Computed values

Mo2 Re1 Te8 V1 (Imm2) by r2SCAN+rVV10 => lattice constant a 3.534 Å, lattice constant b 28.28 Å, lattice constant c 6.136 Å, density 7.851 g/cm³, mean distance to the nearest neighbour 2.701 Å, mean distance from Mo to its 6 nearest neighbours 2.723 Å
alpha′-Ag3In by r2SCAN+SOC (remark: doubtful) => density of states within about 0.4 eV of the Fermi level 0.310 states/eV per atom